First-principles data

[ωB97M(2)//PBE0-D3(BJ)] gas-phase reaction SnMe3(NEt2) → SnHMe3 + EtN=CHMe (remark: not checked against measurements): activation enthalpy at 298 K (one step) = 247.4 kJ/mol
[r²SCAN-D4//ωB97X-D3(BJ)] gas-phase abstraction MoH2Cp2 + OH → MoHCp2 + H2O (remark: the same calculation in ωB97M-V missed its lab check on activation energies): activation enthalpy at 298 K (from separated reactants, doublet path) = -36.5 kJ/mol
[PBE0-D3(BJ)//ωB97X-D3(BJ)] formation of PtH(CH₃O)(CH₃)₂ from Pt(CH₃)₂ and CH₃OH by gas-phase oxidative addition (remark: the same calculation in ωB97M-V missed its lab check on activation energies): activation enthalpy at 298 K (from separated reactants, singlet path) = 64.0 kJ/mol
[CCSD(T)//PBE0-D3(BJ)] gas-phase reaction Rh(allyl)(chd) + NH3 → Rh(NH2)(chd) + propene, chd: 1,3-cyclohexadiene (remark: not checked against measurements; the barrier from the reactants' complex may be much higher): activation enthalpy at 298 K (one step, from separated reactants) = 83.4 kJ/mol
[r²SCAN-D4//PBE0-D3(BJ)] gas-phase reaction Ge(NEtMe)4 + NH3 → Ge(NH2)(NEtMe)3 + HNEtMe (remark: not checked against measurements; the barrier from the reactants' complex may be much higher): activation enthalpy at 298 K (one step, from separated reactants) = 116.4 kJ/mol
[PBE0-D3(BJ)] gas-phase reaction AlH2Cp → AlH + CpH (remark: the same calculation in ωB97M-V missed its lab check on main-group barriers; the saddle lies below the separated products; a bond opens before this saddle, over an unknown barrier): activation enthalpy at 298 K (one step) = 198.4 kJ/mol, activation entropy at 298 K and 1 bar (one step) = -14 J/(mol K)
[r²SCAN-D4//PBE0-D3(BJ)] gas-phase reaction Al(dmap)(CH3)2 → Al(CH3N(CH2)CH2CH(CH3)O)(CH3) + CH4, dmap: 1-dimethylamino-2-propoxide (remark: the same calculation in ωB97M-V missed its lab check on main-group barriers): activation enthalpy at 298 K (one step) = 222.6 kJ/mol
[PBE0-D3(BJ)//ωB97X-D3(BJ)] reaction of Co(CH₂CHCH₂)(CO)₃ with CH₃OH to form Co(CH₃O)(CO)₃ and CH₃CHCH₂ in the gas phase (remark: the same calculation in ωB97M-V missed its lab check on activation energies): activation enthalpy at 298 K (from separated reactants, singlet path) = 89.6 kJ/mol
[PBE0-D3(BJ)//ωB97X-D3(BJ)] gas-phase abstraction from MoCl₄ by atomic hydrogen to form MoCl₃ and HCl (remark: the same calculation in ωB97M-V missed its lab check on activation energies): activation enthalpy at 298 K (from separated reactants, quartet path) = -12.0 kJ/mol
[ωB97M-V//PBE0-D3(BJ)] the gas-phase reaction Al(CH3CH(CH3)O)I2 → AlHI2 + CH3C(CH3)O (remark: this method missed its lab check on main-group barriers; the saddle lies below the separated products): activation enthalpy at 298 K (one step) = 117.7 kJ/mol
[CCSD(T)//PBE0-D3(BJ)] gas-phase reaction SnCl3(NHMe) → SnHCl3 + HN=CH2 (remark: not checked against measurements): activation enthalpy at 298 K (one step) = 258.8 kJ/mol
[r²SCAN-D4//ωB97X-D3(BJ)] gas-phase abstraction reaction of AlH(CH₃)₂ with OH to give AlH(CH₂)(CH₃) and H₂O (remark: the same calculation in ωB97M-V missed its lab check on activation energies; the saddle lies below the separated products): activation enthalpy at 298 K (from separated reactants, doublet path) = -130.5 kJ/mol
[r²SCAN-D4//PBE0-D3(BJ)] gas-phase reaction SiCl3(NEtMe) → SiCl3(NHMe) + C2H4 (remark: not checked against measurements): activation enthalpy at 298 K (one step) = 278.6 kJ/mol
[r²SCAN-D4//ωB97X-D3(BJ)] reaction of SiH₂Cl₂ with CH₃CH(CH₃)OH to form SiH₂ClOCH(CH₃)₂ and HCl in the gas phase (remark: the same calculation in ωB97M-V missed its lab check on activation energies): activation enthalpy at 298 K (from separated reactants, singlet path) = 17.8 kJ/mol
[CCSD(T)//PBE0-D3(BJ)] gas-phase reaction MoO2(Me-amd)2 + NH3 → MoO2(NH2)(Me-amd) + HMe-amd, Me-amd: N,N'-dimethylacetamidinato (remark: not checked against measurements; the saddle lies below the separated products; the barrier from the reactants' complex may be much higher): activation enthalpy at 298 K (one step, from separated reactants) = 20.9 kJ/mol
[CCSD(T)//PBE0-D3(BJ)] the gas-phase reaction GeMe3(nPr) → GeHMe3 + propene (remark: not checked against measurements): activation enthalpy at 298 K (one step) = 380.2 kJ/mol
[ωB97M-V//ωB97X-D3(BJ)] gas-phase ligand exchange Zn(CH3)2 + Zn(C2H5)2 → Zn(C2H5)(CH3) + Zn(C2H5)(CH3) (remark: not checked against measurements): activation enthalpy at 298 K (from separated reactants, singlet path) = 12.0 kJ/mol
[PW6B95-D3(BJ)//ωB97X-D3(BJ)] the gas-phase oxidative addition MoCp2 + SiH2Cl2 → MoH(SiHCl2)Cp2 (remark: the same calculation in ωB97M-V missed its lab check on activation energies; spin-contaminated): activation enthalpy at 298 K (from separated reactants, singlet path) = 8.1 kJ/mol
[ωB97M(2)//PBE0-D3(BJ)] gas-phase reaction PbEt2 → PbHEt + C2H4 (remark: not checked against measurements; the saddle lies below the separated products): activation enthalpy at 298 K (one step) = 99.1 kJ/mol
[PBE0-D3(BJ)] the gas-phase reaction AsH2(vinyl) → AsH3 + C2H2 (remark: not checked against measurements): activation enthalpy at 298 K (one step) = 352.1 kJ/mol, activation entropy at 298 K and 1 bar (one step) = -2 J/(mol K)
[ωB97M-V//PBE0-D3(BJ)] gas-phase reaction ZrCl3(NHiPr) → ZrHCl3 + HN=CMe2 (remark: not checked against measurements; the saddle lies below the separated products): activation enthalpy at 298 K (one step) = 145.3 kJ/mol, Gibbs energy of activation at 298 K and 1 bar (one step) = 148 kJ/mol, Gibbs energy of activation at 500 K and 1 bar (one step) = 148 kJ/mol, Gibbs energy of activation at 700 K and 1 bar (one step) = 148 kJ/mol
[PBE0-D3(BJ)] gas-phase reaction CoCp(cod) + H2 → CoH(cod) + CpH, cod: 1,5-cyclooctadiene (remark: not checked against measurements; the products need a change of spin; oxidative addition wasn't searched): activation enthalpy at 298 K (one step, from separated reactants) = 204.2 kJ/mol, activation entropy at 298 K and 1 bar (one step, from separated reactants) = -104 J/(mol K)
[ωB97M-V//PBE0-D3(BJ)] gas-phase reaction ZnCl(NHMe) → ZnHCl + HN=CH2 (remark: not checked against measurements): activation enthalpy at 298 K (one step) = 183.9 kJ/mol, Gibbs energy of activation at 298 K and 1 bar (one step) = 188 kJ/mol, Gibbs energy of activation at 500 K and 1 bar (one step) = 190 kJ/mol, Gibbs energy of activation at 700 K and 1 bar (one step) = 193 kJ/mol
[PBE0-D3(BJ)//ωB97X-D3(BJ)] ligand redistribution SiH₂Cl₂(g) + SiH₂I₂(g) → SiHCl₂I(g) + SiH₃I(g) (remark: not checked against measurements): activation enthalpy at 298 K (from separated reactants, singlet path) = 152.6 kJ/mol